Simulation summary

We ran DFT-PBEsol on a (100) slab of PdAu₄In (space group C2/m) (t_film = 8.7 Å) and found that its surface energy per unit area is 1.21 J m-2.

When the (100) surface of YPd2Ge2 (space group I4/mmm) (8.4 Å film) is calculated with r²SCAN+SOC, the surface energy per unit area is 1.40 J m-2.